crystal & symmetry & method & theoretical band gap [eV] \\
\hline
TiMoSi3C5 & P3m1 & PBEsol+SOC & 0.00 \\